Computed values

According to r²SCAN+U+rVV10 shifted to the HSE06 gap, TlCu2MoCl8 (P-1, no. 2) has a zero-frequency electronic refractive index of 2.41, an electronic contribution to the dielectric constant of 5.80, a RI at 589 nm of 1.85, a Δn (long-wavelength limit) of 0.406, a birefringence at a wavelength of 589 nm of 0.464 and a direct absorption onset at α = 1 μm⁻¹ of 0.87 eV.